{"compound": "MgHfPt4Si2", "space_group": "Amm2, orthorhombic", "method": "DFT (r2SCAN)", "ωp [eV]": 3.61, "vF,rms [×10⁵ m/s]": 6.11, "ρλ [×10⁻¹⁶ Ω m²]": 24.6, "minimum plasma energy ħω_p [eV]": 2.61, "ħω_p (max) [eV]": 5.03, "resistivity × MFP along the best axis [×10⁻¹⁶ Ω m²]": 13.1}
{"compound": "Ti3PdO", "space_group": "I4/mcm, tetragonal", "method": "DFT (r2SCAN)", "shear elastic modulus [GPa]": 57.8, "Young's modulus [GPa]": 156, "Poisson's ratio ν": 0.35, "mass per unit volume [g/cc]": 6.47, "hydrostatic bulk modulus [GPa]": 174, "universal elastic anisotropy index": 0.68}